Compound & Space group & Method & μ$_{0M}$ [T] & Spin polarization P at the Fermi energy [%] \\
\hline
YZrRu$_6$B$_4$ & Pmmm & r2SCAN & 0.010 & 3 \\